When ZnTe [P6422] (+1.2% biaxial strain in the (11-20) plane) is calculated with LDA, the energy relative to the unstrained cell is 2.424 meV/atom and the mean in-plane stress, positive in tension is 1.318 GPa.

When trigonal ordered InP0.75As0.25 [P3m1, No. 156] (+0.8% uniaxial strain along [0001]) is calculated with PET-MAD-S 1.6 (machine-learned potential), the energy relative to the unstrained cell is 0.534 meV/atom and the uniaxial stress, positive in tension is 0.838 GPa.